Computed values

When a silicon vacancy close to the interface between a SiO2 overlayer and 4H-SiC(11-20) (2.3 Å inside the 4H-SiC as measured from interface 1, site with 4 bonds to C) is calculated with hybrid DFT (HSE06) (remark: one site in one model; the defect moves or rebonds away from this site; this method missed its lab check), the effective correlation energy U_eff at charge state -2 is 0.17 eV.
When a Cl atom (bonded to 2 La of the surface; accepting an H bond from O) of reacted HCl (split into Cl (on La) and H (on O)) on pristine hexagonal La2O3(0001) (0.83 nm⁻² coverage) is calculated with HSE06 ΔSCF on r2SCAN+rVV10 geometries (remark: its lab check passed, but had no case like this; other products may be lower; a little less sure, as it converged slowly), the Cl 2p3/2 binding energy (referenced to the vacuum level of the adsorbate-free surface, calibrated to one measured line) is 202.52 eV.